DFT results

## diamond (C), pair made of a substitutional beryllium impurity and the vacancy (Be_C–V_C), charge -3, spin 1/2, about Cs symmetry, nucleus: C with 4 C at 1.54 to 1.56 Å, 2.48 Å from the atom with the most spin, mean of 2 alike
r2SCAN on HSE06 geometries results
remark: in a test radical the isotropic part was over 25% off the all-electron value
carbon-13 contact hyperfine coupling: 19.2 MHz
dipolar ¹³C hyperfine coupling constant T (A∥ = a_iso + 2T): 2.39 MHz

## 4H-SiC [P6_3mc], palladium on the silicon site (Pd_Si), 4H polytype, charge +1, spin 1/2, on the hexagonal site of Si, about C3v symmetry, nucleus: C with 4 Si at 1.88 to 1.89 Å, 6.36 Å from the atom with the most spin, mean of 3 alike
r2SCAN on HSE06 geometries results
remark: in a test radical the isotropic part was over 25% off the all-electron value
carbon-13 contact hyperfine coupling: 9.10 MHz
dipolar ¹³C hyperfine coupling constant T (A∥ = a_iso + 2T): 1.37 MHz